Calculated properties

Crystal, Symmetry, System, Method, Remark, Result
Co, P63/mmc, "cleavage through a sheet of Pt on Co sites in the (0001) plane, 4.78 Pt per nm² or 1 per 4 primitive cells of the plane, neutral cell, cut between atomic planes 1.98 Å apart", DFT-PBEsol, this method missed its lab check, "change in relaxed ideal work of fracture per Pt atom (energy at the new surface minus that in the bulk, negative if embrittling) -0.60 eV; relative change in relaxed work of separation with respect to the pure crystal -9.0 %"
amorphous InGaZnO_x (In/Ga/Zn molar ratio 1/3/6), -, "O atom (neighbours Ga at 1.81 Å (which has 4 O), Zn at 1.90 Å (4 O), Zn at 1.97 Å (4 O); 2.46 Å from the defect) at an O vacancy (charge 0; the missing O was bonded to 2 Ga and 2 Zn; nearest metals Ga at 1.5 Å, Zn at 1.6 Å, Zn at 2.3 Å, Ga at 2.7 Å and Ga at 3.5 Å)", DFT-r2SCAN, not checked against measurements; a learned potential made the glass; with the core hole its sign may differ, O 1s XPS binding energy shift (initial-state approximation) referenced to the mean of all O sites in the defect-free film 0.03 eV; initial-state oxygen 1s core-electron binding energy minus that of the same atom without the defect 0.41 eV